First-principles data

At the r2SCAN molecular dynamics level, one impact of a neutral 35 eV Ar atom on rearranged form of amorphous Si3N4 with F and NH (incident along the normal, aimed at a point 0.1 Å from the middle of the widest gap between the top atoms, on a line that passes 0.24 Å from H 1.7 Å below the top and 0.37 Å from N 2.5 Å below the top, slab at 0 K) (remark: one trajectory, not a mean; a learned potential made the glass) shows a largest recoil energy imparted to any one fluorine atom of the target of 0.23 eV and a largest recoil energy imparted to any one hydrogen atom of the target of 4.65 eV.